Simulation summary

| compound | symmetry | method | remark | energy relative to the ordered P4mm structure [meV per atom] |
|---|---|---|---|---|
| MgTaPtAu | P4/nmm | DFT-PBEsol | doubtful | 17.22 |